{"compound": "near-interfacial V_O in an amorphous Hf₀.₅Zr₀.₅O₂/SiO₂ bilayer, both layers amorphous", "system": "5.6 Å into the amorphous Hf0.5Zr0.5O2 from interface 1, at a site bonded to 3 Zr", "method": "HISS", "remark": "one site in one model; the glass itself may hold the carrier; not converged with the cell's size; the same calculation in HSE06 missed its lab check", "Fermi level above the amorphous Hf₀.₅Zr₀.₅O₂ VBM at which charge states 0 and -1 have equal formation energy [eV]": 5.36, "Fermi level above the amorphous Hf₀.₅Zr₀.₅O₂ VBM at which charge states -1 and -2 have equal formation energy [eV]": 5.46}